Simulation summary

| Compound | Symmetry | Theory | Result |
|---|---|---|---|
| orthorhombic Ta<sub>3</sub>W<sub>3</sub>B<sub>4</sub> | Amm2, no. 38 | r2SCAN | number of electrons in occupied 5d states per Ta atom 3.9; E<sub>F</sub>-referenced center of mass of the occupied Ta 5d partial DOS -3.82 eV; number of electrons in occupied 5d states per W atom 4.9; E<sub>F</sub>-referenced center of mass of the occupied W 5d partial DOS -3.61 eV; number of electrons in occupied 2p states per B atom 2.6; E<sub>F</sub>-referenced center of mass of the occupied B 2p partial DOS -4.69 eV |
| orthorhombic Pb<sub>2</sub>FePaO<sub>8</sub> | Cmmm, no. 65 | r2SCAN | number of electrons in occupied 6s states per Pb atom 0.9; normalized first moment of the occupied Pb 6s projected density of states about the VBM -7.50 eV; number of electrons in occupied 6p states per Pb atom 0.9; normalized first moment of the occupied Pb 6p projected density of states about the VBM -3.92 eV; number of electrons in occupied 3d states per Fe atom 5.7; normalized first moment of the occupied Fe 3d projected density of states about the VBM -4.16 eV |
| orthorhombic Mo<sub>2</sub>CoB<sub>2</sub> | Immm, no. 71 | r2SCAN | number of electrons in occupied 4d states per Mo atom 5.1; E<sub>F</sub>-referenced center of mass of the occupied Mo 4d partial DOS -3.49 eV; number of electrons in occupied 3d states per Co atom 7.8; E<sub>F</sub>-referenced center of mass of the occupied Co 3d partial DOS -2.35 eV; number of electrons in occupied 2p states per B atom 2.5; E<sub>F</sub>-referenced center of mass of the occupied B 2p partial DOS -4.72 eV |
| tetragonal InGa<sub>2</sub>Bi<sub>2</sub> | P4/mbm, no. 127 | r2SCAN+rVV10 | number of electrons in occupied 5s states per In atom 1.6; E<sub>F</sub>-referenced center of mass of the occupied In 5s partial DOS -4.15 eV; number of electrons in occupied 5p states per In atom 1.4; number of electrons in occupied 4s states per Ga atom 1.4; E<sub>F</sub>-referenced center of mass of the occupied Ga 4s partial DOS -5.36 eV; number of electrons in occupied 4p states per Ga atom 1.9 |
| monoclinic SrSnBi<sub>4</sub> | C2/m, no. 12 | r2SCAN+rVV10 | number of electrons in occupied 5s states per Sn atom 1.7; E<sub>F</sub>-referenced center of mass of the occupied Sn 5s partial DOS -6.65 eV; number of electrons in occupied 5p states per Sn atom 2.4; number of electrons in occupied 6s states per Bi atom 1.9; E<sub>F</sub>-referenced center of mass of the occupied Bi 6s partial DOS -10.93 eV; number of electrons in occupied 6p states per Bi atom 3.4 |
| triclinic C<sub>7</sub>H<sub>5</sub>NOS | P-1, no. 2 | r2SCAN+rVV10 | number of electrons in occupied 2p states per C atom 2.7; normalized first moment of the occupied C 2p projected density of states about the VBM -5.27 eV; number of electrons in occupied 1s states per H atom 0.7; normalized first moment of the occupied H 1s projected density of states about the VBM -6.54 eV; number of electrons in occupied 2p states per O atom 4.7; normalized first moment of the occupied O 2p projected density of states about the VBM -3.59 eV |
| tetragonal UScTc<sub>2</sub> | P4/mmm, no. 123 | r2SCAN | number of electrons in occupied 6d states per U atom 3.2; E<sub>F</sub>-referenced center of mass of the occupied U 6d partial DOS -3.08 eV; number of electrons in occupied 5f states per U atom 2.8; E<sub>F</sub>-referenced center of mass of the occupied U 5f partial DOS -1.44 eV; number of electrons in occupied 3d states per Sc atom 1.7; E<sub>F</sub>-referenced center of mass of the occupied Sc 3d partial DOS -1.89 eV |
| hexagonal LaAgAs | P6<sub>3</sub>/mmc, no. 194 | r2SCAN | number of electrons in occupied 5d states per La atom 2.2; E<sub>F</sub>-referenced center of mass of the occupied La 5d partial DOS -2.43 eV; number of electrons in occupied 4f states per La atom 0.2; E<sub>F</sub>-referenced center of mass of the occupied La 4f partial DOS -2.39 eV; number of electrons in occupied 4d states per Ag atom 9.7; E<sub>F</sub>-referenced center of mass of the occupied Ag 4d partial DOS -5.87 eV |
| rhombohedral Co<sub>7</sub>Pt<sub>6</sub> | R-3m, no. 166 | r2SCAN | number of electrons in occupied 3d states per Co atom 7.7; E<sub>F</sub>-referenced center of mass of the occupied Co 3d partial DOS -3.28 eV; number of electrons in occupied 5d states per Pt atom 9.0; E<sub>F</sub>-referenced center of mass of the occupied Pt 5d partial DOS -3.67 eV |
| tetragonal LiAcOI<sub>2</sub> | P4/nmm, no. 129 | r2SCAN+rVV10 | number of electrons in occupied 6d states per Ac atom 1.3; normalized first moment of the occupied Ac 6d projected density of states about the VBM -2.72 eV; number of electrons in occupied 5f states per Ac atom 0.4; normalized first moment of the occupied Ac 5f projected density of states about the VBM -2.16 eV; number of electrons in occupied 2p states per O atom 4.6; normalized first moment of the occupied O 2p projected density of states about the VBM -2.34 eV |
| trigonal NiPdV<sub>2</sub>O<sub>8</sub> | P-3m1, no. 164 | r2SCAN+U | number of electrons in occupied 3d states per Ni atom 8.2; normalized first moment of the occupied Ni 3d projected density of states about the VBM -2.49 eV; number of electrons in occupied 4d states per Pd atom 7.7; normalized first moment of the occupied Pd 4d projected density of states about the VBM -4.03 eV; number of electrons in occupied 3d states per V atom 2.9; normalized first moment of the occupied V 3d projected density of states about the VBM -3.29 eV |
| monoclinic Y<sub>3</sub>Pd<sub>7</sub>Ga<sub>4</sub> | C2/m, no. 12 | r2SCAN | number of electrons in occupied 4p states per Ga atom 2.2; E<sub>F</sub>-referenced center of mass of the occupied Ga 4p partial DOS -3.06 eV |